Formula, Symmetry, Theory, R2SCAN gap without the coupling [eV]
tetragonal KFr₄F₅, I4/m, DFT-r2SCAN, 5.33